DFT results

1. BaSrO2 in R-3m, Sr on Ba's site, in the growth that favours it most: r2SCAN with HSE06 band edges (remark: Its formation energy is below zero at every Fermi level, so either the crystal takes up this defect in bulk, or a competing phase that would limit it isn't listed) formation energy (charge 0, Fermi level at VBM) -0.17 eV
2. SiSe2 in I-42d, Br_Se defect, growth conditions most conducive to defect formation: r2SCAN+rVV10 with HSE06 band edges formation energy (charge +1, Fermi level at VBM) -0.30 eV, formation energy (charge 0, Fermi level at VBM) 1.65 eV, formation energy (charge -1, Fermi level at VBM) 3.81 eV